Q: What does hybrid DFT (HSE06) give for a K atom occupying a Sr lattice site (KSr) (13-fold site) in BaSr3Zn2 (space group #99) (1-in-12 replacement)?
A: The density of states within about 0.4 eV of the Fermi energy is 0.820 states/eV per atom.

Q: What does BEEF-vdW give for a neutral W monovacancy (VW) in WMo3 (space group #223) (32-atom supercell)?
A: The density of states within about 0.4 eV of the Fermi energy is 0.701 states/eV per atom.

Task: estimate the DFT (r2SCAN) result for YCu2As2 (space group #164).
Answer: density of states within about 0.4 eV of the Fermi energy 0.444 states/eV per atom

Task: estimate the DFT (r2SCAN) result for a neutral Pd-on-Cd antisite in Pd5CdP (space group P4/mmm) (28-atom cell).
Answer: density of states within about 0.4 eV of the Fermi energy 0.456 states/eV per atom

Task: estimate the r²SCAN+SOC result for the (1 0 0) face of AgBiSTe (space group #129) (9.4 Å thick film).
Answer: ionization potential 5.35 eV

Task: estimate the DFT-LDA result for the (100) surface of BaMgAg2In (space group I-4m2) (4.5 Å film) (remark: doubtful).
Answer: density of states within about 0.2 eV of the Fermi energy 0.479 states/eV per atom

Task: estimate the MVS result for neutral As on the Pb site (AsPb) (3-fold site) in Pb2AsI (space group #160) (28-atom supercell).
Answer: density of states within about 0.4 eV of the Fermi energy 0.143 states/eV per atom

Q: What does MACE-MPA-0 (machine-learned potential) give for In6Ga2As4SbP3 (space group #42)?
A: The Voigt–Reuss–Hill shear modulus is 25.23 GPa, the VRH Young's modulus is 66.05 GPa, the maximum zone-centre phonon frequency ω_max of the modelled cell is 318.6 cm⁻¹, the excess enthalpy over a mechanical mixture of Pmm2 In3GaAs2Sb2 and Pmm2 In3GaAs2P2 is 1.958 meV/atom, the ν_H is 0.309 and the Vickers hardness H_V from an empirical formula is 3.809 GPa.

Q: What does hybrid DFT (HSE06) give for Zn3Al3Ga2 (space group #166) (remark: doubtful: it relaxed to a cell whose proportions differ from the given one's by over 8%)?
A: The ΔH_f is 0.04 eV atom⁻¹.

Task: estimate the PET-OMat-S (machine-learned potential) result for In2NSb (space group #26).
Answer: Voigt–Reuss–Hill shear modulus 21.30 GPa, VRH Young's modulus 57.10 GPa, ν_H 0.341, polycrystalline longitudinal sound velocity 3.775 km/s, transverse elastic wave velocity in the polycrystal 1.856 km/s and Debye temperature Θ_D from the average sound velocity 213.5 K

Q: What does hybrid DFT (HSE06) give for the (001) surface of K2UO4 (space group I4/mmm) (19.8 Å film)?
A: The ionization potential is 4.80 eV.

Q: What does MVS give for Ba2SiSe2S3 (space group Cm)?
A: The directionally averaged hole effective mass (harmonic mean) is 1.064 m_0.